Simulation summary

With r²SCAN, we obtain for RhPtZn4Ge2 (P-6m2, #187) a Rh 4d orbital occupancy per atom of 8.6, an occupied Rh 4d band center relative to the Fermi level of -3.26 eV, a Pt 5d orbital occupancy per atom of 9.1, an occupied Pt 5d band center relative to the Fermi level of -4.65 eV, a Zn 3d orbital occupancy per atom of 10 and an occupied Zn 3d band center relative to the Fermi level of -7.86 eV.
With r²SCAN, we obtain for La2Pd2Ge (C2/c, #15) a La 5d orbital occupancy per atom of 2.1, an occupied La 5d band center relative to the Fermi level of -2.51 eV, a La 4f orbital occupancy per atom of 0.2, an occupied La 4f band center relative to the Fermi level of -2.07 eV, a Pd 4d orbital occupancy per atom of 9.2 and an occupied Pd 4d band center relative to the Fermi level of -3.50 eV.
Calculations on Rb4Tc6S13 (C2/c) with r²SCAN yield a Rb 4p orbital occupancy per atom of 6.0, a centre of gravity of the occupied Rb 4p states with respect to the top of the valence band of -11.08 eV, a Tc 4d orbital occupancy per atom of 5.7, a centre of gravity of the occupied Tc 4d states with respect to the top of the valence band of -3.39 eV, a S 3p orbital occupancy per atom of 4.5 and a centre of gravity of the occupied S 3p states with respect to the top of the valence band of -3.23 eV.
Calculations on MnAuSb (F-43m) with r²SCAN yield a Mn 3d orbital occupancy per atom of 5.6, an occupied Mn 3d band center relative to the Fermi level of -3.26 eV, an Au 5d orbital occupancy per atom of 9.7, an occupied Au 5d band center relative to the Fermi level of -4.65 eV, a Sb 5s orbital occupancy per atom of 1.8 and an occupied Sb 5s band center relative to the Fermi level of -9.66 eV.
Calculations on HoTiGe (P4/nmm) with r²SCAN yield a Ho 5d orbital occupancy per atom of 2.1, an occupied Ho 5d band center relative to the Fermi level of -1.92 eV, a Ti 3d orbital occupancy per atom of 2.9, an occupied Ti 3d band center relative to the Fermi level of -1.35 eV, a Ge 4s orbital occupancy per atom of 1.3 and an occupied Ge 4s band center relative to the Fermi level of -8.65 eV.
Calculations on CoSi64 (R-3m, #166) with r²SCAN yield a Co 3d orbital occupancy per atom of 8.1, a centre of gravity of the occupied Co 3d states with respect to the top of the valence band of -2.19 eV, a Si 3p orbital occupancy per atom of 2.8 and a centre of gravity of the occupied Si 3p states with respect to the top of the valence band of -4.04 eV.
With r²SCAN, we obtain for ZrTiGa (P63/mmc) a Ga 4p orbital occupancy per atom of 2.6 and an occupied Ga 4p band center relative to the Fermi level of -2.19 eV.
Calculations on Rb2ZnCrS4 (Fddd, #70) with r2SCAN+rVV10 yield a Rb 4p orbital occupancy per atom of 6.0, a centre of gravity of the occupied Rb 4p states with respect to the top of the valence band of -10.81 eV, a Zn 3d orbital occupancy per atom of 10, a centre of gravity of the occupied Zn 3d states with respect to the top of the valence band of -6.68 eV, a Cr 3d orbital occupancy per atom of 4.8 and a centre of gravity of the occupied Cr 3d states with respect to the top of the valence band of -2.57 eV.